Calculations on Sb at the Cd position (Sb_Cd) in monoclinic CdAg2SiSSe3 (Cm) (1 in 4) with r2SCAN+D4 (remark: doubtful) yield a net spin moment of the cell of 0.259 μB and a largest spin moment on one atom of 0.089 μB.